Compound; Case; Theory; Remark; Average reaction energy from zero to this coverage [eV]; Mean energy change of the reaction on going from 5.2 nm⁻² to this coverage [eV]
initially clean Si(111)-(2×2) adatom–rest-atom surface after adsorption of 7.8 F atoms per nm²; reaction 1/2 F2(g) → F(surface), cell area 1.53 nm²; rev-vdW-DF2//r2SCAN+rVV10; "r2SCAN+rVV10 missed its lab check on metals; a rebuilt layer, which a real surface needn't reach"; -4.47; -4.39